Computed values

hexafluoroacetylacetone (enol) adsorbed on α-cristobalite SiO2(101) with 2.4 OSiMe3 and 2.4 OH per nm², molecular adsorption, coverage 0.61 nm⁻² by rev-vdW-DF2//r2SCAN+rVV10 (remark: not checked against measurements; distant slab atoms move, so it may depend on the cell's size; one of several forms of this termination; at best metastable, as a reacted form is lower in r2SCAN+rVV10) → E$_{ad}$ (negative values indicate attraction to the surface) -0.52 eV
one Mn atom on free-standing monolayer h-BN with a 21.8° tilt boundary of pentagons and heptagons, with N-N bonds by r2SCAN+rVV10 (remark: not checked against measurements; a trap on the path costs more to leave; from below, a trap on the path costs more to leave) → penetration barrier from above, relative to the landing site 0.96 eV, E$_{a}$ for penetration of the sheet from below, from the landing site 0.89 eV
amorphous phase of In-Ga-Zn-O with 2:1:3 cation stoichiometry, O atom (bonded to 1 In, 1 Ga and 2 Zn; 2.88 Å from the defect) at an O vacancy (charge 0; the missing O was bonded to 2 In and 2 Zn; nearest metals Zn at 1.6 Å, In at 1.7 Å, In at 2.4 Å, Zn at 2.4 Å and Zn at 3.7 Å) by HSE06 on r2SCAN geometries (remark: such values missed their lab check; a learned potential made the glass) → nuclear quadrupole coupling constant C_Q of ¹⁷O -3.50 MHz
amorphous phase of In-Ga-Zn-O with 3:1:1 cation stoichiometry, O atom (bonded to 3 In at 2.07 to 2.15 Å), sample 3, generated by quenching, no defect introduced by r²SCAN (remark: such values missed their lab check; a learned potential made the glass) → nuclear quadrupole coupling constant C_Q of ¹⁷O 5.08 MHz, asymmetry parameter of the nuclear quadrupole interaction 0.63
gaseous ZrCpBr2⁺, singlet, cation of: dibromo(cyclopentadienyl)zirconium by ωB97X-D3(BJ) → stockholder (Hirshfeld) charge on Zr 0.76 e, net Hirshfeld charge on the C₅H₅ ligand 0.34 e, Hirshfeld charge on each Br atom -0.05 e
amorphous HfO2 with 6.7 OH per nm², reaction O-H* + HfCp2Cl2 → O-Hf(C5H5)2Cl* + HCl (HfCp2Cl2 = dichlorobis(cyclopentadienyl)hafnium) at a full inhibitor layer of bis(dimethylamino)dimethylsilane (bound by SiMe2(NMe2)2 + H* → SiC4H12N* + C2H7N; 1.7 per nm²), less one molecule per cell,, 1.19 nm² cell by r2SCAN+rVV10 (remark: not checked against measurements; from a constrained structure, not a true saddle; one patch of a glass that a learned potential made) → ΔE$_{TS}$ (vs. separated reactants) 0.14 eV, activation barrier from the adsorbed state 1.45 eV, change in transition-state energy due to the inhibitor (inhibited − uninhibited, most favorable site on each) 0.70 eV
aqueous [Ru(N$_{2}$H$_{4}$)(H$_{2}$O)$_{5}$]³⁺ ion, octahedral, doublet, ligand bound by 1 amine N; ligand, in any protonation state: hydrazine by B3LYP-D4/C-PCM with no outer waters → O–H bond length for the most positively charged H 0.975 Å, zero-point energy 491.8 kJ mol⁻¹, number of atoms coordinated to Ru 6
O-vacancy defect near the interface between Al$_{2}$O$_{3}$ and Si(001), 1.4 Å into the amorphous Al2O3 from interface 1, the upper (001) face of Si against Al2O3, total charge +1, reaction: H in the O vacancy → the vacancy + H on a nearby anion by HSE (remark: one path at one site in one model; not checked against measurements) → activation energy of the forward reaction 2.45 eV, activation energy of the reverse reaction 0.08 eV, E$_{FS}$ − E$_{IS}$ 2.37 eV
amorphous phase of In-Ga-Zn-O with 4:2:3 cation stoichiometry, In atom (bonded to 5 O; to 6 O without the defect; 2.38 Å from the defect) at an O vacancy (charge 0; the missing O was bonded to 4 In; nearest metals In at 2.2 Å, In at 2.2 Å, In at 2.4 Å, In at 2.4 Å and In at 3.1 Å) by r²SCAN (remark: such values missed their lab check, which had only other elements; a learned potential made the glass) → quadrupole coupling constant C_Q of ¹¹⁵In 181 MHz, asymmetry parameter of the nuclear quadrupole interaction 0.49
hydroxylated monoclinic ZrO$_{2}$($\bar{1}$11) surface (4.5 bridging OH/nm²), C atom (bonded to 3 H and C; one of 2 alike) of intact adsorbed acetylacetone (enol), θ = 0.75 nm⁻² by HSE06 ΔSCF on r2SCAN+rVV10 geometries (remark: its lab check passed, but had no case like this; at best metastable, as a reacted form is lower; a bond of the surface opens) → C 1s XPS binding energy referred to the vacuum level of the surface before adsorption and calibrated to a single measured peak 289.79 eV
Ti2SnC MAX phase (P63/mmc) by r2SCAN + spin-orbit coupling + Boltzmann transport (remark: the same calculation in r2SCAN missed its lab check) → ρ$_{ph}$ along the a axis at 295 K 11.1 uOhm cm, electrical resistivity due to phonon scattering at 295 K, current along c 28.8 uOhm cm, directionally averaged electron-phonon resistivity at 295 K 14.0 uOhm cm
model native oxide of W: a-WO$_{3}$, 4.1 OH nm⁻², trimethoxy(propyl)silane adsorbed, 1.46 nm² supercell by transition-state theory on optB88-vdW//r2SCAN+rVV10 (remark: not checked against measurements; one patch of a glass that a learned potential made) → Arrhenius E$_{des}$ for intact molecular desorption at 250 °C 1.30 eV, decadic logarithm of the molecular desorption rate constant in s⁻¹ at 150 °C 4.3, decadic logarithm of the molecular desorption rate constant in s⁻¹ at 250 °C 7.3, decadic logarithm of the molecular desorption rate constant in s⁻¹ at 350 °C 9.3, decadic logarithm of the molecular desorption rate constant in s⁻¹ at 450 °C 10.8
Ti substituting for one W atom at a depth of 3.1 Å in W(100) by BEEF-vdW on rescaled rev-vdW-DF2 geometries (remark: the same calculation in rev-vdW-DF2 missed its lab check on pure metals) → E$_{sub}$ (Ti replacing W, solid Ti and W as references) -0.71 eV, solute segregation energy (zero at the corresponding site 4.6 Å deep, negative where this site is more stable) -0.28 eV
(benzene)(1,3-cyclohexadiene)ruthenium adsorbed on Si(100)-(2×1), with one OH and one H on each dimer, and every OH on the same side of the row, molecular adsorption, coverage 0.85 nm⁻² by ωB97M-V//r2SCAN+rVV10 (remark: not checked against measurements) → E$_{ad}$ (negative values indicate attraction to the surface) -0.93 eV
Si$_{3}$N$_{4}$/Al$_{0.25}$Ga$_{0.75}$N (polar faces), N atom (bonded to 1 Si at 1.94 Å and 3 Ga at 1.97 to 2.13 Å; 1.9 Å from the defect's centre; 0.6 Å into the Al0.25Ga0.75N from the interface at the N face (000-1) of Al0.25Ga0.75N) at a Si dangling bond (backed by three N) (charge +1; 0.6 Å into the amorphous Si3N4 from the interface at the N face (000-1) of Al0.25Ga0.75N) in a stack by r2SCAN ΔSCF on HSE06 geometries (remark: atoms' shifts narrowly missed their lab check; one small model of the interface) → N 1s chemical shift relative to the same atom in the absence of the defect 1.75 eV
one He atom on free-standing graphene with a ten-atom hole (two fused rings) whose 8 rim atoms each carry one H by transition-state theory on HSE06-D3(BJ) on r2SCAN+rVV10 geometries (remark: not checked against measurements; rough, by a factor of ten or more; no tunnelling) → log10 of the number of permeation-barrier crossings per pore per second from feed gas at 1 bar and 25 °C 6.5, log10 of the number of permeation-barrier crossings per pore per second from feed gas at 1 bar and 400 °C 7.2